Computed values

Calculations on tetragonal LaOF(100)/cubic Ge(100), lattice match 4 with r²SCAN+rVV10 with HSE06 band edges yield a valence band offset E_v(LaOF) − E_v(Ge) of -3.74 eV and a conduction band offset E_c(LaOF) − E_c(Ge) of 1.98 eV. Calculations on orthorhombic HfTe5(010)/triclinic Bi4O7(010) with r²SCAN+rVV10 yield a shortest film–substrate distance of 3.41 Å and an interface dipole potential step ΔV of 0.264 eV. With r²SCAN+rVV10, we obtain for tetragonal Cu2ZnGeSe4(001)/monoclinic InGa3N4(010) [wurtzite (11-20)] a work per unit area to separate the interface into two free surfaces of 1.12 J/m^2, a shortest film–substrate distance of 1.94 Å and an interface dipole potential step ΔV of -0.457 eV. With r²SCAN+rVV10, we obtain for Fm-3m Al(111) on Pnna BiNbO4(100), fit 2 a shortest film–substrate distance of 1.78 Å. Calculations on the interface of BaSnO3 with BaSnxGe1−xO3 (x = 0.5) on PbHf0.25Sn0.75O3(001) with a dielectric-dependent hybrid + SOC yield a valence band offset E_v(BaSnO3) − E_v(BaSn0.5Ge0.5O3) of -0.438 eV, a calculated band gap E_g of BaSnO3 of 3.28 eV and a calculated band gap E_g of BaSn0.5Ge0.5O3 of 1.74 eV. With r²SCAN+rVV10, we obtain for orthorhombic BaAu2P4(001)/orthorhombic InOF(100) a shortest film–substrate distance of 2.10 Å. With r²SCAN+rVV10, we obtain for rhombohedral Ca2PI(10-14)/rhombohedral BaSiF6(11-20) a work per unit area to separate the interface into two free surfaces of 0.396 J/m^2, a shortest film–substrate distance of 2.37 Å and an interface dipole potential step ΔV of 0.146 eV. With r²SCAN+rVV10 with HSE06 band edges, we obtain for monoclinic SrNb2O6(010)/orthorhombic GeSe(001) a valence band offset E_v(SrNb2O6) − E_v(GeSe) of -2.88 eV and a conduction band offset E_c(SrNb2O6) − E_c(GeSe) of 0.299 eV. Calculations on the fcc Pb(111)/cubic SnF3(111) interface with r²SCAN+rVV10 with HSE06 band edges (remark: this method failed a lab check: a barrier's change between two metals on one substrate) yield a Schottky barrier to the conduction band of 1.04 eV and a Schottky barrier to the valence band of 2.93 eV. With r²SCAN+rVV10 with HSE06 band edges, we obtain for cubic RbMnF3(100)/cubic SrS(100) a valence band offset E_v(RbMnF3) − E_v(SrS) of -1.15 eV and a conduction band offset E_c(RbMnF3) − E_c(SrS) of 0.923 eV. Calculations on cubic GeTe(110)/orthorhombic ScAlN2(010) [wurtzite (10-10)] with r²SCAN+rVV10 with HSE06 band edges yield a valence band offset E_v(GeTe) − E_v(ScAlN2) of 2.25 eV and a conduction band offset E_c(GeTe) − E_c(ScAlN2) of -1.68 eV. With r2SCAN meta-GGA, we obtain for tetragonal Zr4MnCu [P4/mcc] a magnetic moment per atom of 0.00 μ_B/atom. With HSE06 + SOC, we obtain for GaSb/In0.9375Al0.0625As0.6875Sb0.3125 on In0.75Al0.25As(001) a valence band offset E_v(GaSb) − E_v(In0.9375Al0.0625As0.6875Sb0.3125) of 0.299 eV and a calculated band gap E_g of GaSb of 0.687 eV. With r²SCAN+rVV10, we obtain for Pd(111) on KCl(001) (rock salt structure) a film–substrate separation of 2.72 Å. Calculations on rhombohedral BaTiO3(11-20)/cubic BaSnO3(110), lattice match 4 with r²SCAN+rVV10 with HSE06 band edges yield a valence band offset E_v(BaTiO3) − E_v(BaSnO3) of 0.451 eV and a conduction band offset E_c(BaTiO3) − E_c(BaSnO3) of 1.53 eV. With r²SCAN+rVV10, we obtain for rock-salt MgO(100)/cubic MgRh2O4(110), lattice match 2 a work per unit area to separate the interface into two free surfaces of 1.33 J/m^2, a shortest film–substrate distance of 2.08 Å and an interface dipole potential step ΔV of -0.611 eV. With r²SCAN+rVV10, we obtain for hexagonal ZnO(10-10)/orthorhombic Ag3PS4(110) a work per unit area to separate the interface into two free surfaces of 0.752 J/m^2, a shortest film–substrate distance of 2.23 Å and an interface dipole potential step ΔV of -0.104 eV. With r²SCAN+rVV10 with HSE06 band edges, we obtain for rhombohedral CsICl2(10-11)/fergusonite GdNbO4(010) (remark: 4f levels left out) a valence band offset E_v(CsICl2) − E_v(GdNbO4) of 1.59 eV and a conduction band offset E_c(CsICl2) − E_c(GdNbO4) of -0.393 eV. Calculations on bilayer W2FeCl10 with r²SCAN+rVV10 (remark: this method failed a lab check: normal stiffness) yield a normal traction–separation stiffness of 54.8 GPa/nm. With r²SCAN+rVV10, we obtain for P4/mmm TiAl(101) on I41/a CaZnF4(112) (remark: this method failed a lab check: work of separation) a work per unit area to separate the interface into two free surfaces of 1.31 J/m^2. Calculations on Cmmm Nb5B6(010) on Cmcm YSi(111) with r²SCAN+rVV10 yield a work per unit area to separate the interface into two free surfaces of 3.17 J/m^2, a shortest film–substrate distance of 2.45 Å and a contact potential of 0.432 eV. With r²SCAN+rVV10 with HSE06 band edges, we obtain for cubic AlAs(110)/cubic SiGe(110) a valence band offset E_v(AlAs) − E_v(SiGe) of -0.975 eV and a conduction band offset E_c(AlAs) − E_c(SiGe) of -0.00297 eV. Calculations on rhombohedral SnSb2Te4(0001)/ferroelectric orthorhombic ZrO2(100) with r²SCAN+rVV10 with HSE06 band edges yield a valence band offset E_v(SnSb2Te4) − E_v(ZrO2) of 3.44 eV and a conduction band offset E_c(SnSb2Te4) − E_c(ZrO2) of -1.84 eV. Calculations on trigonal MgBr2(0001)/tetragonal BaTiO3(100) with r²SCAN+rVV10 yield a work per unit area to separate the interface into two free surfaces of 0.274 J/m^2, a shortest film–substrate distance of 3.16 Å and an interface dipole potential step ΔV of -0.244 eV.